Relaxed structures from a DFT study of these cases:
- (cyclopentadienyl)tris(dimethylamido)zirconium adsorbed on a full inhibitor layer of (dimethylamino)trimethylsilane (bound by SiMe3(NMe2) + H* → SiC3H9* + C2H7N; 2.8 per nm²) on amorphous SiO2 with 4.1 OH per nm²
- the reaction O-H* + ZrCp(NMe2)3 → O-Zr(C5H5)(NMe2)2* + HNMe2 (ZrCp(NMe2)3 = (cyclopentadienyl)tris(dimethylamido)zirconium) at a full inhibitor layer of (dimethylamino)trimethylsilane (bound by SiMe3(NMe2) + H* → SiC3H9* + C2H7N; 2.8 per nm²) on amorphous SiO2 with 4.1 OH per nm²
- the reaction O-[C3H9Si]* + ZrCp(NMe2)3 → O-Zr(C5H5)(NMe2)2* + [C3H9Si]NMe2 (ZrCp(NMe2)3 = (cyclopentadienyl)tris(dimethylamido)zirconium) at a full inhibitor layer of (dimethylamino)trimethylsilane (bound by SiMe3(NMe2) + H* → SiC3H9* + C2H7N; 2.8 per nm²) on amorphous SiO2 with 4.1 OH per nm²
- (cyclopentadienyl)tris(dimethylamido)zirconium adsorbed on a full inhibitor layer of (dimethylamino)trimethylsilane (bound by SiMe3(NMe2) + H* → SiC3H9* + C2H7N; 2.8 per nm²), less one molecule per cell, on amorphous SiO2 with 4.1 OH per nm²
- the reaction O-H* + ZrCp(NMe2)3 → O-Zr(C5H5)(NMe2)2* + HNMe2 (ZrCp(NMe2)3 = (cyclopentadienyl)tris(dimethylamido)zirconium) at a full inhibitor layer of (dimethylamino)trimethylsilane (bound by SiMe3(NMe2) + H* → SiC3H9* + C2H7N; 2.8 per nm²), less one molecule per cell, on amorphous SiO2 with 4.1 OH per nm²
- the reaction O-[C3H9Si]* + ZrCp(NMe2)3 → O-Zr(C5H5)(NMe2)2* + [C3H9Si]NMe2 (ZrCp(NMe2)3 = (cyclopentadienyl)tris(dimethylamido)zirconium) at a full inhibitor layer of (dimethylamino)trimethylsilane (bound by SiMe3(NMe2) + H* → SiC3H9* + C2H7N; 2.8 per nm²), less one molecule per cell, on amorphous SiO2 with 4.1 OH per nm²

They can include metastable forms and reference structures, such as a clean host or a free molecule. Learned potentials proposed many of the starting structures, and made any amorphous part.

A slab (C21H60N2O60Si33Zr), relaxed in r2SCAN+rVV10 with the first 34 atoms held:
177
Lattice="12.0481 0 0 -0.1842 12.0409 0 0 0 32.5" pbc="T T F"
H 6.495 8.504 6
H 1.397 2.37 6.221
H 5.891 4.253 6.189
H 11.44 11.547 6.236
O 0.269 11.591 6.618
O 0.771 2.226 6.933
O 8.161 3.645 7.092
H 10.633 4.226 7.212
Si 6.606 3.958 7.436
Si 6.571 8.685 7.449
Si 0.771 0.764 7.654
O 7.192 10.182 7.744
H 2.94 4.14 7.884
Si 9.444 3.98 8.027
O 5.941 2.668 8.148
O 7.549 7.546 8.092
O 5.076 8.57 8.086
O 2.237 0.405 8.21
O 6.488 5.182 8.481
O 9.145 0.083 8.704
O 11.695 0.874 8.784
O 9.067 5.368 8.81
O 3.884 10.753 8.875
O 9.703 2.679 8.951
Si 7.654 6.183 8.968
Si 7.948 10.878 9.001
Si 3.326 0.06 9.347
Si 10.2 1.178 9.301
Si 4.285 9.267 9.312
O 8.806 9.659 9.647
O 2.968 8.441 9.835
O 6.863 11.426 10.101
O 5.329 9.28 10.562
O 2.308 11.819 10.685
Si 3.039 4.303 9.316
O 3.101 5.899 9.427
Si 5.357 2.502 9.644
O 4.472 1.154 9.658
O 4.383 3.726 10.005
O 1.8 3.622 10.103
Si 2.87 7.011 10.542
O 7.398 6.387 10.597
O 6.585 2.598 10.685
O 10.353 1.108 10.909
O 1.393 6.745 11.165
Si 9.184 9.477 11.222
O 11.772 3.288 11.546
O 10.635 10.095 11.495
O 9.08 3.206 11.649
Si 1.339 3.337 11.63
O 4.118 7.038 11.59
O 9.035 7.962 11.728
Si 7.11 11.488 11.704
Si 10.478 2.399 11.898
Si 7.653 2.468 11.878
Si 4.97 8.401 11.917
Si 1.945 0.317 12.095
O 7.926 0.88 12.076
Si 7.707 7.075 12.061
O 8.149 10.343 12.106
O 1.989 1.944 12.164
O 0.229 11.947 12.327
O 6.406 7.975 12.504
O 1.796 4.599 12.574
Si 1.185 6.116 12.647
O 5.848 11.243 12.686
Si 11.303 10.759 12.806
O 3.993 9.258 12.882
O 2.636 11.585 13.211
H 4.455 3.018 13.307
O 7.117 2.984 13.298
O 11.748 5.988 13.279
O 10.65 1.963 13.437
O 7.998 6.232 13.435
O 0.154 9.545 13.386
O 1.863 7.287 13.568
O 10.224 11.43 13.839
Si 3.293 10.285 13.916
H 5.781 5.511 14.214
C 4.056 2.887 14.315
H 3.092 3.407 14.341
Si 1.046 8.533 14.269
Si 5.832 11.422 14.31
Si 10.132 0.871 14.515
H 3.863 1.831 14.487
O 6.105 0.937 14.616
Si 7.197 2.12 14.678
H 4.105 5.751 14.692
H 8.075 9.021 14.652
O 8.768 8.366 14.811
O 2.234 9.478 14.849
O 8.616 1.351 14.895
Si 11.525 6.261 14.885
Si 8.513 6.765 14.939
O 4.422 10.882 14.886
C 5.096 5.484 15.065
O 6.974 10.61 15.118
H 1.795 0.445 15.159
O 9.975 6.09 15.178
O -0.003 7.785 15.243
Si 5.07 3.717 15.644
O 6.662 3.145 15.791
O 0.385 5.279 15.796
H 5.422 6.233 15.78
O 10.927 0.92 15.901
H 1.649 1.993 15.968
C 1.66 0.914 16.135
H 2.7 7.207 16.064
H 11.429 10.05 16.072
O 7.723 6.377 16.302
H 8.997 4.088 16.378
H 4.876 9.154 16.566
H 2.534 0.655 16.737
Si 6.873 10.532 16.804
Si 0.072 0.318 16.878
H 6.265 8.119 16.896
C -0.128 10.497 16.937
H 9.11 11.383 16.9
H 3.569 5.988 16.968
C 2.694 6.629 16.987
H 9.162 9.623 16.954
H 0.894 10.114 16.986
H 3.424 2.598 17.06
H 5.237 0.172 17.197
H 10.497 3.627 17.19
Si 1.092 5.724 17.25
C 5.784 9.061 17.167
H 9.084 2.564 17.275
C 4.282 3.236 17.257
C 9.401 3.614 17.27
C 8.642 10.499 17.339
H 6.831 0.913 17.389
C 6.254 0 17.553
H -0.092 7.857 17.692
H 5.005 2.654 17.824
H 1.547 3.311 17.777
H 2.819 7.337 17.811
H 11.387 10.148 17.823
H 3.96 4.062 17.88
H 10.982 6.437 18.102
C -0.063 6.864 18.136
H 5.475 9.019 18.212
C 1.226 4.203 18.308
Zr 7.804 5.971 18.337
H 8.781 10.561 18.419
N 8.948 4.291 18.479
C 11.797 0.925 18.603
H 6.018 11.878 18.635
H 11.715 2.006 18.669
H 0.239 4.009 18.733
H 9.911 8.305 18.666
H 4.901 6.906 18.931
H 10.866 0.49 18.976
N 6.028 5.126 19.024
H 1.912 4.361 19.144
H 7.389 9.095 19.13
H 3.95 5.447 19.192
H 0.223 6.963 19.187
H 0.553 0.605 19.272
C 9.209 7.832 19.33
H 6.758 3.192 19.423
C 4.903 5.936 19.433
H 9.187 2.527 19.586
C 9.438 3.595 19.648
C 7.879 8.252 19.579
H 10.532 3.657 19.738
C 6.06 3.92 19.834
H 5.067 3.454 19.878
H 10.377 6.155 20.221
C 9.459 6.715 20.165
H 4.892 6.11 20.521
H 9 3.985 20.563
C 7.323 7.41 20.554
H 6.352 4.135 20.877
C 8.292 6.454 20.91
H 6.329 7.487 20.961
H 8.158 5.665 21.634

A slab (C23H67N3O60Si33Zr), relaxed in r2SCAN+rVV10 with the first 34 atoms held:
187
Lattice="12.0481 0 0 -0.1842 12.0409 0 0 0 32.5" pbc="T T F"
H 6.495 8.504 6
H 1.397 2.37 6.221
H 5.891 4.253 6.189
H 11.44 11.547 6.236
O 0.269 11.591 6.618
O 0.771 2.226 6.933
O 8.161 3.645 7.092
H 10.633 4.226 7.212
Si 6.606 3.958 7.436
Si 6.571 8.685 7.449
Si 0.771 0.764 7.654
O 7.192 10.182 7.744
H 2.94 4.14 7.884
Si 9.444 3.98 8.027
O 5.941 2.668 8.148
O 7.549 7.546 8.092
O 5.076 8.57 8.086
O 2.237 0.405 8.21
O 6.488 5.182 8.481
O 9.145 0.083 8.704
O 11.695 0.874 8.784
O 9.067 5.368 8.81
O 3.884 10.753 8.875
O 9.703 2.679 8.951
Si 7.654 6.183 8.968
Si 7.948 10.878 9.001
Si 3.326 0.06 9.347
Si 10.2 1.178 9.301
Si 4.285 9.267 9.312
O 8.806 9.659 9.647
O 2.968 8.441 9.835
O 6.863 11.426 10.101
O 5.329 9.28 10.562
O 2.308 11.819 10.685
Si 3.04 4.298 9.325
O 3.078 5.895 9.446
Si 5.363 2.501 9.644
O 4.471 1.156 9.66
O 4.393 3.73 10.004
O 1.815 3.607 10.132
O 7.376 6.398 10.564
Si 2.874 7.015 10.559
O 6.608 2.586 10.666
O 10.376 1.121 10.909
O 1.417 6.742 11.231
Si 9.193 9.479 11.215
O 10.639 10.115 11.488
O 11.8 3.281 11.603
O 4.137 7.042 11.589
O 9.087 3.196 11.704
Si 1.37 3.328 11.667
O 9.064 7.956 11.683
Si 7.116 11.482 11.711
Si 7.655 2.447 11.877
Si 10.494 2.391 11.925
Si 5.002 8.393 11.923
Si 7.742 7.057 12.011
Si 1.973 0.309 12.112
O 7.965 0.865 12.052
O 8.144 10.323 12.106
O 2.031 1.938 12.203
O 0.261 11.931 12.359
O 6.447 7.962 12.495
O 1.855 4.582 12.612
Si 1.238 6.097 12.713
O 5.878 11.288 12.741
Si 11.321 10.741 12.809
O 4.035 9.249 12.906
O 2.683 11.59 13.221
O 7.031 2.909 13.279
O 8.088 6.097 13.258
O 11.825 5.933 13.39
O 0.155 9.503 13.368
O 10.671 1.923 13.457
H 5.858 5.135 13.617
O 1.898 7.282 13.632
Si 3.322 10.282 13.928
O 10.241 11.394 13.855
H 4.15 5.252 14.016
Si 1.054 8.532 14.288
C 5.16 5.354 14.424
Si 5.851 11.425 14.374
Si 10.121 0.832 14.518
H 4.012 2.492 14.535
H 7.963 8.809 14.552
O 6.075 0.938 14.744
Si 7.186 2.108 14.687
H 5.328 6.384 14.734
Si 8.444 6.561 14.833
O 8.671 8.191 14.764
O 8.602 1.319 14.863
O 2.224 9.508 14.851
O 4.44 10.856 14.923
Si 11.52 6.278 14.967
O 9.971 6.04 15.176
O 6.992 10.58 15.153
O -0.001 7.812 15.286
C 3.998 2.922 15.54
H 1.932 0.493 15.598
H 3.055 3.472 15.625
O 6.814 3.202 15.794
Si 5.399 4.126 15.806
O 10.875 0.885 15.932
H 3.315 6.304 15.935
O 0.325 5.376 16.022
O 7.514 6.012 15.971
H 3.986 2.094 16.249
H 11.34 10.037 16.201
H 1.514 2.039 16.32
H 4.849 8.861 16.428
C 1.573 0.969 16.515
H 2.534 7.782 16.491
H 6.276 7.819 16.606
C 2.784 6.758 16.77
Si 6.845 10.233 16.796
Si 11.975 0.306 17.016
H 9.339 3.047 17.026
C 5.781 8.723 16.979
H 9.082 9.202 16.992
H 0.825 10.138 17.067
C 11.837 10.485 17.062
H 7.99 5.157 17.168
H 9.129 10.947 17.247
H 2.333 0.804 17.284
Si 1.266 5.848 17.317
H 5.044 11.899 17.32
H 10.561 4.951 17.544
C 8.563 10.038 17.463
H 6.835 0.552 17.563
C 5.284 4.762 17.555
H 5.703 5.764 17.622
H 3.482 6.832 17.606
H 2.333 3.621 17.741
C 6.053 11.684 17.675
H 9.653 6.462 17.775
H 7.805 2.747 17.866
C 8.751 3.279 17.919
H 4.257 4.771 17.915
N 8.508 4.728 18.035
H 11.724 7.677 17.964
H 5.515 8.567 18.028
H 11.344 10.089 17.951
C 9.78 5.442 18.126
H 5.852 4.098 18.212
C 1.651 4.289 18.267
H 0.733 3.728 18.457
C 0.387 7.033 18.483
H 7.554 7.497 18.495
H 8.552 9.899 18.547
C 11.453 0.948 18.692
H 11.448 2.038 18.726
H 5.994 11.45 18.742
H 9.327 2.926 18.787
H 10.449 0.595 18.947
H 1.146 7.692 18.916
H 2.097 4.534 19.236
H 10.15 5.486 19.17
H 11.93 6.539 19.314
H 0.089 0.593 19.467
C 7.503 7.256 19.546
H 5.41 6.564 19.773
H 6.49 1.546 19.941
H 4.584 3.053 20.113
H 11.373 4.167 20.155
Zr 8.082 4.871 20.229
C 6.371 6.759 20.224
H 9.571 7.674 20.267
C 8.566 7.336 20.479
H 8.055 2.039 20.607
N 6.566 3.546 20.631
C 6.974 2.148 20.721
H 4.795 4.675 20.768
C 5.14 3.646 20.852
C 11.067 3.98 21.185
N 9.631 4.057 21.336
H 11.437 2.981 21.455
C 6.736 6.505 21.568
H 6.696 1.718 21.694
C 8.095 6.874 21.729
H 4.866 3.265 21.847
H 11.59 4.705 21.828
H 6.094 6.105 22.338
H 8.672 6.799 22.638
C 9.255 3.734 22.703
H 8.172 3.811 22.844
H 9.547 2.706 22.961
H 9.739 4.405 23.429

A slab (C23H67N3O60Si33Zr), relaxed in r2SCAN+rVV10 with the first 34 atoms held:
187
Lattice="12.0481 0 0 -0.1842 12.0409 0 0 0 32.5" pbc="T T F"
H 6.495 8.504 6
H 1.397 2.37 6.221
H 5.891 4.253 6.189
H 11.44 11.547 6.236
O 0.269 11.591 6.618
O 0.771 2.226 6.933
O 8.161 3.645 7.092
H 10.633 4.226 7.212
Si 6.606 3.958 7.436
Si 6.571 8.685 7.449
Si 0.771 0.764 7.654
O 7.192 10.182 7.744
H 2.94 4.14 7.884
Si 9.444 3.98 8.027
O 5.941 2.668 8.148
O 7.549 7.546 8.092
O 5.076 8.57 8.086
O 2.237 0.405 8.21
O 6.488 5.182 8.481
O 9.145 0.083 8.704
O 11.695 0.874 8.784
O 9.067 5.368 8.81
O 3.884 10.753 8.875
O 9.703 2.679 8.951
Si 7.654 6.183 8.968
Si 7.948 10.878 9.001
Si 3.326 0.06 9.347
Si 10.2 1.178 9.301
Si 4.285 9.267 9.312
O 8.806 9.659 9.647
O 2.968 8.441 9.835
O 6.863 11.426 10.101
O 5.329 9.28 10.562
O 2.308 11.819 10.685
Si 3.014 4.312 9.334
O 2.969 5.9 9.533
O 4.472 1.169 9.667
Si 5.375 2.519 9.688
O 4.384 3.754 9.986
O 1.789 3.602 10.123
O 7.266 6.49 10.492
Si 2.812 7.048 10.63
O 10.306 1.088 10.905
O 6.505 2.625 10.885
Si 9.226 9.465 11.197
O 1.374 6.835 11.378
O 10.711 10.003 11.421
O 11.704 3.297 11.497
Si 1.273 3.353 11.637
O 4.101 7.066 11.632
O 9.022 7.953 11.699
Si 7.123 11.432 11.718
Si 10.467 2.345 11.916
O 9.03 3.135 11.874
Si 7.668 7.087 11.925
Si 4.966 8.428 11.933
Si 1.955 0.35 12.087
O 7.883 0.828 12.121
Si 7.574 2.404 12.112
O 8.247 10.362 12.093
O 1.954 1.978 12.192
O 0.253 11.921 12.224
O 6.406 7.949 12.518
O 1.683 4.598 12.624
Si 11.432 10.66 12.704
O 5.926 11.066 12.742
Si 1.152 6.129 12.843
O 8.046 5.877 12.907
O 3.955 9.301 12.858
O 0.379 9.459 13.15
O 2.648 11.68 13.236
O 10.829 1.858 13.399
O 11.756 6.035 13.603
O 7.185 2.749 13.657
O 1.92 7.218 13.801
O 10.399 11.274 13.808
H 9.422 3.804 13.916
Si 3.309 10.364 13.903
H 4.203 3.754 14.097
Si 1.129 8.579 14.277
Si 8.562 5.773 14.441
Si 5.977 11.106 14.392
Si 10.469 0.729 14.508
H 4.485 5.413 14.587
O 9.322 4.362 14.693
H 5.293 7.563 14.735
O 6.592 0.522 14.795
O 9.63 6.943 14.816
C 4.576 4.375 14.916
O 2.256 9.57 14.858
O 4.445 10.912 14.874
O 9.015 1.19 15.039
Si 7.501 1.828 15.031
H 1.792 3.113 15.045
Si 11.21 6.675 15.037
H 5.62 4.093 15.065
H 6.468 5.61 15.116
O 6.804 9.977 15.179
O -0.045 8.092 15.27
H 4.819 1.782 15.369
H 1.52 4.812 15.375
O 7.29 6.026 15.396
O 11.568 0.758 15.684
H 3.176 1.286 15.773
C 1.818 3.869 15.835
C 5.018 7.816 15.758
H 3.984 8.159 15.771
C 4.172 1.491 16.185
O 7.037 2.515 16.379
O 11.469 5.84 16.386
H 5.075 6.907 16.351
Si 3.566 4.067 16.451
Si 6.173 9.093 16.469
H 10.885 9.675 16.506
H 4.554 0.567 16.617
H 1.049 3.623 16.562
H 9.453 10.684 16.604
H 8.354 7.946 16.703
H 2 11.919 16.821
H 1.35 10.298 16.899
H 7.572 0.034 16.979
C 10.421 10.487 17.066
Si 11.566 11.954 17.109
N 4.119 2.545 17.213
H 1.835 7.485 17.161
H 7.288 5.549 17.345
H 4.154 10.278 17.338
C 1.249 11.3 17.306
H 9.217 3.738 17.37
C 7.616 8.381 17.374
H 3.366 6.29 17.578
H 2.108 2.05 17.688
C 5.163 10.079 17.703
H 9.046 0.48 17.844
C 3.8 5.322 17.809
C 8.036 0.077 17.96
H 4.867 5.475 17.985
Si 11.832 6.26 17.969
C 1.14 7.549 17.999
H 0.688 8.541 17.968
H 8.108 9.149 17.97
H 5.609 11.021 18.026
H 7.286 7.604 18.065
H 10.235 10.128 18.082
H 10.63 1.827 18.228
C 3.084 2.12 18.18
C 8.613 4.016 18.223
C 7.57 4.965 18.202
H 10.009 7.895 18.304
H 7.953 11.09 18.32
H 1.502 11.253 18.37
C 11.411 1.115 18.497
Zr 6.466 2.694 18.453
H 3.328 1.131 18.558
H 1.195 4.277 18.592
H 5.07 9.451 18.598
H 0.26 1.687 18.743
H 3.362 4.976 18.749
H 11.517 3.971 18.812
C 10.384 7.024 18.839
N 7.25 0.843 18.905
C 0.253 4.723 18.902
H 1.718 7.478 18.924
H 3.022 2.805 19.021
H 9.554 6.335 18.993
H 11.097 0.592 19.405
C 8.667 3.456 19.519
C 6.983 4.997 19.485
H 6.186 5.655 19.796
H 10.73 7.365 19.82
H 4.963 0.334 19.875
H 9.347 2.69 19.856
H 0.337 4.979 19.963
C 7.66 0.468 20.247
N 5.197 2.417 20.162
C 7.657 4.059 20.299
H 8.755 0.507 20.355
H 7.171 11.475 20.47
C 4.68 1.123 20.572
H 3.582 1.126 20.665
H 5.034 4.392 20.906
H 7.222 1.127 20.993
H 3.597 3.398 21.141
C 4.701 3.381 21.121
H 7.43 3.826 21.328
H 5.063 0.848 21.568
H 5.015 3.131 22.149

A slab (C18H52N2O60Si32Zr), relaxed in r2SCAN+rVV10 with the first 34 atoms held:
165
Lattice="12.0481 0 0 -0.1842 12.0409 0 0 0 32.5" pbc="T T F"
H 6.495 8.504 6
H 1.397 2.37 6.221
H 5.891 4.253 6.189
H 11.44 11.547 6.236
O 0.269 11.591 6.618
O 0.771 2.226 6.933
O 8.161 3.645 7.092
H 10.633 4.226 7.212
Si 6.606 3.958 7.436
Si 6.571 8.685 7.449
Si 0.771 0.764 7.654
O 7.192 10.182 7.744
H 2.94 4.14 7.884
Si 9.444 3.98 8.027
O 5.941 2.668 8.148
O 7.549 7.546 8.092
O 5.076 8.57 8.086
O 2.237 0.405 8.21
O 6.488 5.182 8.481
O 9.145 0.083 8.704
O 11.695 0.874 8.784
O 9.067 5.368 8.81
O 3.884 10.753 8.875
O 9.703 2.679 8.951
Si 7.654 6.183 8.968
Si 7.948 10.878 9.001
Si 3.326 0.06 9.347
Si 10.2 1.178 9.301
Si 4.285 9.267 9.312
O 8.806 9.659 9.647
O 2.968 8.441 9.835
O 6.863 11.426 10.101
O 5.329 9.28 10.562
O 2.308 11.819 10.685
Si 3.019 4.306 9.333
O 3.029 5.9 9.485
O 4.477 1.161 9.666
Si 5.371 2.514 9.671
O 4.381 3.739 9.992
O 1.794 3.624 10.152
O 7.318 6.466 10.517
Si 2.846 7.031 10.594
O 6.552 2.643 10.8
O 10.337 1.066 10.899
Si 9.181 9.489 11.221
O 1.402 6.787 11.302
O 10.645 10.077 11.472
O 11.754 3.227 11.581
O 4.118 7.057 11.614
Si 1.322 3.329 11.674
O 9.029 7.971 11.731
Si 7.093 11.484 11.72
O 9.089 3.143 11.841
Si 10.498 2.286 11.945
Si 4.984 8.41 11.931
O 7.954 0.86 12.032
Si 7.613 2.427 12.012
Si 7.687 7.084 11.959
Si 1.983 0.331 12.1
O 8.143 10.343 12.109
O 2.022 1.957 12.207
O 0.268 11.939 12.273
O 6.422 7.957 12.514
O 1.711 4.583 12.655
Si 11.446 10.669 12.736
Si 1.162 6.116 12.77
O 5.869 11.348 12.774
O 4.027 9.286 12.899
O 8.015 5.933 13.02
O 0.408 9.456 13.102
O 2.682 11.62 13.215
O 10.751 1.767 13.441
O 11.706 6.08 13.393
O 7.131 2.798 13.516
H 9.451 3.834 13.542
O 1.905 7.2 13.746
Si 3.329 10.322 13.931
O 10.474 11.223 13.927
Si 1.122 8.555 14.238
O 9.472 4.217 14.428
Si 5.877 11.381 14.428
Si 10.292 0.669 14.545
Si 8.608 5.591 14.49
O 8.722 0.95 14.789
O 6.174 0.855 14.949
Si 7.404 1.904 14.883
Si 11.278 6.578 14.909
O 9.673 6.744 14.946
O 2.249 9.53 14.857
O 4.426 10.888 14.94
H 1.939 0.661 15.074
H 6.036 7.462 15.085
O 6.956 10.386 15.07
O -0.094 8.05 15.176
O 7.432 5.485 15.582
H 7.218 4.553 15.778
H 4.663 8.285 15.844
O 11.043 0.872 15.949
C 5.698 7.965 15.989
C 1.825 1.019 16.096
H 1.803 2.112 16.054
O 11.873 5.648 16.087
O 7.378 2.816 16.191
H 11.674 10.071 16.191
H 9.002 8.485 16.327
H 2.792 6.556 16.418
Si 6.726 9.447 16.439
H 2.721 0.714 16.643
H 5.701 7.217 16.785
H 2.008 8.078 16.847
Si 0.273 0.38 16.888
H 4.057 3.241 16.902
C 8.44 9.079 17.049
H 9.661 4.673 17.113
C 0.004 10.578 17.076
C 2.167 7.049 17.166
H 8.977 10.021 17.194
H 0.978 10.151 17.325
H 5.071 1.91 17.463
Si 0.576 6.138 17.504
H 4.704 10.412 17.483
C 5.768 10.402 17.727
C 4.513 2.798 17.798
H 6.1 11.438 17.835
H 1.57 3.895 17.891
H 11.06 8.023 17.871
H 11.369 10.336 17.894
H 8.437 8.545 18.002
C 9.207 4.562 18.086
H 4.1 5.355 18.08
H 7.679 6.168 18.129
H 2.742 7.099 18.095
Zr 7.241 3.015 18.231
H 9.033 0.659 18.286
H 3.71 2.432 18.453
N 5.378 3.747 18.488
C 0.97 4.603 18.466
C 11.476 7.224 18.486
C 0.143 1.038 18.624
C 8.17 5.349 18.632
H 0.272 2.113 18.714
H 5.882 9.913 18.7
H 0.049 4.115 18.782
H 10.271 2.781 18.893
C 4.655 4.916 18.916
H 10.648 6.656 18.912
C 9.539 3.561 19.032
H 11.255 0.745 19.101
H 8.02 11.371 19.092
C 8.417 0.406 19.158
H 0.949 0.569 19.197
N 7.195 1.184 19.172
H 5.335 5.673 19.304
H -0.024 7.695 19.307
H 1.531 4.862 19.368
H 3.924 4.671 19.7
C 7.865 4.832 19.917
H 9.024 0.567 20.065
C 8.716 3.735 20.168
H 5.865 11.801 20.228
C 6.34 0.818 20.28
H 5.43 1.42 20.277
H 7.106 5.202 20.59
H 8.714 3.115 21.052
H 6.843 0.97 21.249

A slab (C20H59N3O60Si32Zr), relaxed in r2SCAN+rVV10 with the first 34 atoms held:
175
Lattice="12.0481 0 0 -0.1842 12.0409 0 0 0 30" pbc="T T F"
H 6.495 8.504 6
H 1.397 2.37 6.221
H 5.891 4.253 6.189
H 11.44 11.547 6.236
O 0.269 11.591 6.618
O 0.771 2.226 6.933
O 8.161 3.645 7.092
H 10.633 4.226 7.212
Si 6.606 3.958 7.436
Si 6.571 8.685 7.449
Si 0.771 0.764 7.654
O 7.192 10.182 7.744
H 2.94 4.14 7.884
Si 9.444 3.98 8.027
O 5.941 2.668 8.148
O 7.549 7.546 8.092
O 5.076 8.57 8.086
O 2.237 0.405 8.21
O 6.488 5.182 8.481
O 9.145 0.083 8.704
O 11.695 0.874 8.784
O 9.067 5.368 8.81
O 3.884 10.753 8.875
O 9.703 2.679 8.951
Si 7.654 6.183 8.968
Si 7.948 10.878 9.001
Si 3.326 0.06 9.346
Si 10.2 1.178 9.301
Si 4.285 9.267 9.312
O 8.806 9.659 9.647
O 2.968 8.441 9.835
O 6.863 11.426 10.101
O 5.329 9.28 10.562
O 2.308 11.819 10.685
Si 3.018 4.301 9.325
O 3.066 5.898 9.434
O 4.473 1.158 9.66
Si 5.357 2.512 9.656
O 4.374 3.735 9.993
O 1.798 3.624 10.149
O 7.285 6.454 10.514
Si 2.873 7.013 10.553
O 6.54 2.634 10.761
O 10.33 1.097 10.907
O 1.42 6.76 11.221
Si 9.206 9.477 11.214
O 11.73 3.272 11.538
O 10.685 10.01 11.514
O 4.143 7.033 11.577
O 9.032 3.187 11.749
Si 1.297 3.322 11.664
O 9.002 7.958 11.705
Si 7.109 11.475 11.722
Si 10.443 2.375 11.911
Si 7.664 7.076 11.942
Si 4.97 8.404 11.918
Si 7.593 2.46 11.972
Si 1.988 0.289 12.13
O 7.896 0.877 12.074
O 8.195 10.364 12.093
O 1.96 1.925 12.199
O 0.303 11.827 12.368
O 6.407 7.963 12.532
O 1.692 4.581 12.64
Si 1.171 6.132 12.698
Si 11.371 10.642 12.837
O 5.91 11.219 12.787
O 3.986 9.252 12.874
O 7.97 5.943 13.042
O 11.695 6.181 13.244
O 2.725 11.609 13.26
O 10.687 1.887 13.42
O 7.055 2.869 13.446
O 0.168 9.399 13.441
O 1.932 7.215 13.656
O 10.299 11.329 13.86
Si 3.344 10.274 13.957
Si 1.125 8.462 14.356
Si 5.919 11.321 14.434
Si 10.206 0.779 14.496
Si 8.334 6.142 14.617
O 9.697 7.021 14.71
O 6.078 0.846 14.822
O 8.657 1.153 14.825
Si 7.248 1.951 14.787
H 4.204 3.587 14.816
Si 11.226 6.516 14.787
H 6.618 7.534 14.843
H 5.176 5.063 14.912
O 2.269 9.474 14.882
H 1.933 1.828 14.987
O 4.509 10.732 14.957
O 7.111 10.524 15.151
H 0.873 3.215 15.309
O 8.72 4.767 15.366
O 7.107 6.89 15.365
O 0.126 7.709 15.394
C 4.608 4.338 15.5
H 8.047 4.141 15.713
O 11.394 5.2 15.709
C 1.421 2.391 15.773
H 10.56 4.708 15.794
O 11.019 0.909 15.857
H 3.762 4.867 15.95
O 7.036 2.916 16.07
H 9.308 8.614 16.344
H 9.964 10.25 16.303
H 2.191 2.834 16.408
H 1.342 11.25 16.379
Si 0.288 1.312 16.775
Si 5.662 3.576 16.826
C 9.251 9.595 16.811
Si 7.544 10.308 16.764
H 4.46 1.409 17.039
H 6.2 8.232 17.132
H 0.965 5.657 17.166
H 8.553 0.552 17.344
C 0.94 11.763 17.255
H 6.914 5.596 17.532
H 5.28 9.687 17.535
H 6.802 0.441 17.556
C 6.268 9.223 17.58
C 4.753 2.216 17.714
H 1.88 8.118 17.745
H 0.242 11.081 17.747
C 7.557 11.94 17.666
H 9.748 5.791 17.791
C 1.663 5.915 17.947
H 9.574 9.496 17.851
H 1.773 11.943 17.941
C 6.323 4.824 18.027
H 10.804 7.191 18.046
H 11.41 3.242 18.056
H 3.845 2.634 18.157
C 11.693 2.208 18.276
C 2.142 7.204 18.259
H 5.348 1.795 18.527
H 5.489 5.323 18.529
C 10.119 6.499 18.549
H 6.523 9.089 18.635
H 10.818 1.696 18.685
H 7.693 11.739 18.733
H 6.945 4.349 18.79
H 2.039 3.945 18.915
C 2.229 5.009 18.88
H 9.249 7.085 18.891
H 0.4 2.237 19.066
C 3.008 7.095 19.378
H 9.559 4.09 19.575
N 10.773 5.824 19.648
C 3.071 5.737 19.755
H 1.896 9.563 19.791
H 3.529 7.907 19.861
H 0.363 10.416 20.02
Zr 0.624 6.428 20.223
C 9.888 4.874 20.278
C 1.049 9.68 20.466
H 3.632 5.332 20.585
H 8.975 5.363 20.656
N 0.385 8.421 20.696
H 10.507 9.285 20.937
H 0.841 3.656 21.101
H 10.379 4.386 21.122
H 1.418 10.121 21.405
C 11.215 8.628 21.466
H 10.703 7.681 21.662
C 1.024 4.096 22.088
N 0.824 5.527 22.063
H 2.047 3.82 22.394
H 11.431 9.095 22.439
H 0.33 3.603 22.785
H 0.917 7.205 23.31
C 1.058 6.124 23.358
H 2.081 5.931 23.719
H 0.369 5.722 24.115
